delafossite YCuO$_{2}$ (R$\bar{3}$m, rhombohedral), temperature: 300
functional: r2SCAN
share of the heat-carrying phonons' scattering that is by four-phonon collisions at 300 K by the Boltzmann equation in r2SCAN: 16.8 %
free path beyond which half of the heat is carried at 300 K by the Boltzmann equation in r2SCAN: 128.9 nm

O1 Se1 Ti1 (I4/m, tetragonal), temperature: 300
functional: r²SCAN+rVV10
share of the heat-carrying phonons' scattering that is by four-phonon collisions at 300 K by the Boltzmann equation in r2SCAN: 12.0 %
free path beyond which half of the heat is carried at 300 K by the Boltzmann equation in r2SCAN: 19.5 nm

3R-tungsten disulfide
functional: r²SCAN+D4
share of the heat-carrying phonons' scattering that is by four-phonon collisions at 300 K by the Boltzmann equation in r2SCAN: 5.6 %
free path beyond which half of the heat is carried at 300 K by the Boltzmann equation in r2SCAN: 334.3 nm
mean lattice thermal conductivity with one isotope of each element at 300 K by the Boltzmann equation in r2SCAN: 178.26 W/(m K)

3R-copper aluminum oxide, temperature: 300
functional: r2SCAN
share of the heat-carrying phonons' scattering that is by four-phonon collisions at 300 K by the Boltzmann equation in r2SCAN: 9.5 %
free path beyond which half of the heat is carried at 300 K by the Boltzmann equation in r2SCAN: 81.3 nm

Mg1 S2 V1 (R$\bar{3}$m, rhombohedral), temperature: 300
functional: r²SCAN+rVV10
share of the heat-carrying phonons' scattering that is by four-phonon collisions at 300 K by the Boltzmann equation in r2SCAN: 17.0 %
free path beyond which half of the heat is carried at 300 K by the Boltzmann equation in r2SCAN: 20.1 nm

Ba1 O3 Pd1 (P6$_{3}$cm, hexagonal), temperature: 300
functional: r2SCAN
share of the heat-carrying phonons' scattering that is by four-phonon collisions at 300 K by the Boltzmann equation in r2SCAN: 5.6 %
free path beyond which half of the heat is carried at 300 K by the Boltzmann equation in r2SCAN: 20.9 nm

Mn1 S3 Zn2 (Imm2, orthorhombic), temperature: 300
functional: r2SCAN
share of the heat-carrying phonons' scattering that is by four-phonon collisions at 300 K by the Boltzmann equation in r2SCAN: 21.5 %
free path beyond which half of the heat is carried at 300 K by the Boltzmann equation in r2SCAN: 282.8 nm
rise in the lattice thermal conductivity in r2SCAN at 300 K with one isotope of each element: 6.1 %

Hf1 Mn1 Se6 Si2 (R3, rhombohedral), temperature: 300
functional: r²SCAN+rVV10
share of the heat-carrying phonons' scattering that is by four-phonon collisions at 300 K by the Boltzmann equation in r2SCAN: 5.1 %
free path beyond which half of the heat is carried at 300 K by the Boltzmann equation in r2SCAN: 58.0 nm